First-principles data

DFT-r2SCAN run on interface-adjacent H interstitial at the coherent In0.5Ga0.5P/GaAs(001) heterointerface, 4.2 Å into the GaAs from interface 1, bonded to 1 As + 1 Ga at charge +1, bonded to 1 Ga at charge -1 (remark: one site in one model; the same calculation in HSE06 missed its lab check) finished: transition level above valence band of GaAs (+1/-1) = 0.60 eV
HISS run on a Ga dangling bond (backed by two As and one O) with Si in place of the Ga near the interface of Al2O3 on Ga-terminated GaAs(001), 0.5 Å into the GaAs from interface 2, the lower cation-terminated (001) face of GaAs against Al2O3 (remark: one site in one model; one charge is only metastable; the same calculation in HSE06 missed its lab check) finished: transition level above valence band of GaAs (+2/+1) = -0.15 eV, transition level above valence band of GaAs (0/-2) = 2.14 eV